NaSrSbO4 (space group P21/c) was studied in r²SCAN, where its ΔH_f equals -2.20 eV/atom. Within r2SCAN+D4, ZnHPTeO6 (space group P21) is found to have a ΔH_f of -1.67 eV/atom. Zr2N2Te (space group P21/m) was studied in r2SCAN+D4, where its ΔH_f equals -1.70 eV/atom. CaLaPt4 (space group F-43m) was studied in r²SCAN, where its ΔH_f equals -1.11 eV/atom. Within HSE06, Ba7Cu8PdSi16O48 (space group P1) is found to have a ΔH_f of -2.50 eV/atom. Within r²SCAN, TiO(SO4)·H2O (space group P-1) is found to have a ΔH_f of -1.86 eV/atom. Within r²SCAN, MoB2 (space group P63/mmc) is found to have a ΔH_f of -0.35 eV/atom. Experimentally, MoB2 (hexagonal, P6/mmm) has a formation enthalpy of -96.3 kJ/mol (298 K). Within r²SCAN, CaPd9Hg2 (space group Fmmm) is found to have a ΔH_f of -0.28 eV/atom. Rb4Mo14N21 (space group P-6) was studied in r²SCAN, where its ΔH_f equals -0.51 eV/atom. Within r2SCANh, RbMgAlH6 (space group P3m1) is found to have a ΔH_f of -0.17 eV/atom. Within r2SCAN+U, Cr6Sb8O25 (space group P-1) is found to have a ΔH_f of -1.88 eV/atom. Ti4Al3Bi (space group P4/nmm) was studied in r2SCAN+rVV10, where its ΔH_f equals -0.29 eV/atom.